| Formula | Space group | System | Functional | Remark | Result | experimental value |
|---|---|---|---|---|---|---|
| α-PbO | - | - | LDA (VWN) | - | calculated band gap 1.23 eV | band gap 1.92 eV (α-PbO litharge, tetragonal) |
| trigonal ordered In₀.₅Al₀.₅N | P3m1, no. 156 | - | r²SCAN | - | frequency of the lowest Γ-point optical mode (negative values denote imaginary frequencies) 151.2 cm⁻¹; mean high-frequency relative permittivity 5.610; zero-frequency electronic refractive index (directional average) 2.369 | - |
| WMo6 | Fmmm | +2.25% biaxial strain in the (001) plane, other dimensions held | r2SCAN+rVV10 | - | density of states N(E) averaged over approximately E_F ± 0.2 eV 0.527 states/eV per atom; energy difference ΔE with respect to the unstrained lattice 29.95 meV per atom; half-trace of the in-plane stress tensor (compression negative) 13.10 GPa | - |
| rhombohedral Y₂O₃ | R-3c, no. 167 | - | GGA-PBE | doubtful | direction-averaged hole mass m_h (harmonic mean) 2.014 m0 | - |
| orthorhombic ZrTaGe₂ | Pmmm, no. 47 | - | MS2 | doubtful: it includes the strain energy of another functional's geometry | formation energy per atom -0.38 eV/atom | - |
| tetragonal Ba₂TiSnO₆ | P4/mmm, no. 123 | - | CHGNet 0.3.0 (machine-learned potential) | - | mean atomic volume 13.9 A^3/atom | - |
| orthorhombic ordered Sc₀.₇₅Al₀.₂₅N | Pmmm, no. 47 | - | optB88-vdW | doubtful: it includes the strain energy of another functional's geometry | formation energy per atom -2.18 eV/atom | - |
| Ga3AlN4 | Cm | +2% biaxial strain in the (001) plane | GFN1-xTB (tight binding) | - | mean atomic volume 13.1 A^3/atom | - |
| cubic InF₃ | Pm-3m, no. 221 | under biaxial strain of -3% in the (110) plane, other dimensions fixed | GGA-PBE | - | avg. NN distance r_NN 2.049 angstrom; d_min(In–first shell) 2.034 angstrom; maximum distance from In to its first-shell neighbors 2.065 angstrom | - |
| TiV3O8 | Immm | - | PW91 | - | net spin moment 0.25 Bohr magnetons per atom | - |
| hexagonal CoPtSSe | P-6m2, no. 187 | - | MACE-MPA-0 (machine-learned potential) | not the ground state | formation energy per atom -0.04 eV/atom | - |
| trigonal ZrSiO₄ | P321, no. 150 | in the GeSiO₄ lattice | r²SCAN | - | calculated direct band gap 5.155 eV | - |
| orthorhombic Nb₂Mo₅ | Fmmm, no. 69 | - | GGA-PBEsol | - | maximum distance from Mo to its first-shell neighbors 3.204 angstrom | - |
| monoclinic RbAu₃S₂ | C2/m, no. 12 | - | PET-MAD-S 1.6 (machine-learned potential) | - | mean atomic volume 28.4 A^3/atom | - |
| cubic spinel CdIn₂O₄ | - | - | HSE06@PBE | - | calculated band gap 2.26 eV | - |
| orthorhombic TiSiO₄ | Cmmm, no. 65 | - | mBJ | - | effective mass of electrons 1.09 m0 | - |